Simulation summary

| Formula | Case | Functional | Si-H distance in the transition state (breaking bond) [Å] | Magnitude of the transition state's imaginary frequency (rigid slab) [cm-1] | Net Bader charge on the adsorbate in the transition state [e] | Zero-point correction to the forward barrier [eV] |
|---|---|---|---|---|---|---|
| Si3H8* → SiH3SiHSiH3* + H* on CoSi2(111), Si-terminated, 3.6 CO nm⁻² precoverage | 1.12 nm² cell | rev-vdW-DF2 | 1.73 | 474 | -0.17 | -0.07 |
| hydrogen transfer from adsorbed SiH2CH3 to the Si-terminated HfSi(210) surface (b < c < a setting) to form adsorbed SiHCH3 | - | rev-vdW-DF2 | 2.00 | 556 | -0.65 | -0.08 |